We ran r2SCAN meta-GGA on neutral antisite ruthenium on the silver sublattice in Ru6IrAg in #123 (32-site supercell) and found that its mean outward displacement of first-shell atoms from the defect site is -0.052 Å and its greatest distance moved by any host atom is 0.058 Å.
We ran DFT (PBEsol) on cinnabar-type mercury(II) selenide and found that its calculated widest gap in the density of states around EF is 0.626 eV and its calculated E_gap (HOMO-LUMO) is 0.626 eV. In the lab, HgSe (F-43m) shows a band gap of 0.0 eV (zero-gap material).